Calculated properties

r2SCAN+SOC predicts that As substituting for Si in LaGa2Si2 in P-3m1 (1 in 18) has a density of states within about 0.4 eV of the Fermi energy of 0.355 states/eV per atom. WC predicts that nitrogen at the oxygen position in CaCu6O8 in Fm-3m (1 in 32) has a density of states within about 0.4 eV of the Fermi energy of 0.486 states/eV per atom. HISS+SOC gives hafnium at the tantalum position in CrB-type tantalum monoboride (1 in 14) a density of states within about 0.4 eV of the Fermi energy of 0.130 states/eV per atom. GGA-PBEsol predicts that vanadium at the niobium position in Ti3NbGe8 in C222 (1 in 4) has a density of states within about 0.4 eV of the Fermi energy of 0.333 states/eV per atom. r²SCAN gives Mg2Mo3O8 in P63mc (remark: doubtful: a label or description may not fit the structure that was computed) a density of states within about 0.4 eV of the Fermi energy of 0.038 states/eV per atom. HSE predicts that a neutral nitrogen-site vacancy in Sr6AuN in C2/m (32-atom cell) has a density of states within about 0.4 eV of the Fermi energy of 0.652 states/eV per atom. HISS predicts that NbWCo4 in P-3m1 has a density of states within about 0.4 eV of the Fermi energy of 0.627 states/eV per atom. WC predicts that As substituting for Ge in BaAu3Ge in C2/m (1 in 6) has a density of states within about 0.4 eV of the Fermi energy of 0.372 states/eV per atom. HSE gives a neutral copper interstitial in RuPt2CuAl2 in P-4m2 (24-atom cell) a density of states within about 0.4 eV of the Fermi energy of 0.414 states/eV per atom. rSCAN predicts that indium at the aluminum position in LaPd2Al3 in P6/mmm (16.7% In) has a density of states within about 0.4 eV of the Fermi energy of 0.446 states/eV per atom. r2SCAN+SOC predicts that a neutral zinc-site vacancy (next to 3 Pd, 4 Pt and 1 Zn) in Pt3Pd2Zn4 in P-3m1 (36-atom cell) has a density of states within about 0.4 eV of the Fermi energy of 0.342 states/eV per atom. GGA-PBEsol predicts that a neutral molybdenum-site vacancy in MoMnIr2 in P4/mmm (32-atom cell) (remark: doubtful) has a density of states within about 0.4 eV of the Fermi energy of 0.740 states/eV per atom, a near-EF spin polarization of -15.95 %, a total magnetic moment per cell of 12.11 μ_B and a maximum atom-resolved spin moment of 2.236 μ_B. GGA-PBEsol predicts that a neutral oxygen-site vacancy in SrCu3O4 in P4/mmm (32-atom cell) has a density of states within about 0.4 eV of the Fermi energy of 0.308 states/eV per atom, a near-EF spin polarization of 18.01 %, a total magnetic moment per cell of 2.357 μ_B and a maximum atom-resolved spin moment of 0.515 μ_B. r²SCAN gives cadmium at the silicon position in A15 trimolybdenum silicide (12.5% Cd) a density of states within about 0.4 eV of the Fermi energy of 0.466 states/eV per atom. BEEF-vdW predicts that platinum at the nickel position (11-fold site) in MnNi5P in P4/mmm (1 in 20) has a density of states within about 0.4 eV of the Fermi energy of 0.611 states/eV per atom, a near-EF spin polarization of 27.51 %, a total magnetic moment per cell of 17.14 μ_B and a maximum atom-resolved spin moment of 3.510 μ_B. r²SCAN gives a neutral lanthanum-on-osmium antisite in LaOs2B2 in Fddd (30-atom cell) a density of states within about 0.4 eV of the Fermi energy of 0.301 states/eV per atom. rev-vdW-DF2 gives a neutral strontium-on-aluminum antisite (site 1 of 3) in SrZn2Al6 in P4/mmm (36-atom cell) a density of states within about 0.4 eV of the Fermi energy of 0.411 states/eV per atom. GGA-PBEsol predicts that a neutral Sc vacancy in ScRhPt2 in P4/mmm (32-atom cell) has a density of states within about 0.4 eV of the Fermi energy of 0.853 states/eV per atom. GGA-PBEsol gives a neutral zinc-site vacancy (9-fold site) in SrMg6Zn4 in P-6m2 (33-atom cell) a density of states within about 0.4 eV of the Fermi energy of 0.399 states/eV per atom. GGA-PBEsol gives neutral oxygen in an interstitial position in ScPd6Sn2 in P-62m (27-atom cell) a density of states within about 0.4 eV of the Fermi energy of 0.350 states/eV per atom. BLYP predicts that CaPdZn2Ge in C2 has a density of states within about 0.4 eV of the Fermi energy of 0.459 states/eV per atom. rev-vdW-DF2 gives Sb substituting for As (9-fold site) in SrRh6As4 in P-6m2 (1 in 12) a density of states within about 0.4 eV of the Fermi energy of 0.506 states/eV per atom. DFT-LDA predicts that Ti2MoC2Si in P6_3mc has a density of states within about 0.4 eV of the Fermi energy of 0.373 states/eV per atom. GGA-PBEsol predicts that tungsten at the titanium position in TiAg4 in C2/m (1 in 6) has a density of states within about 0.4 eV of the Fermi energy of 0.816 states/eV per atom.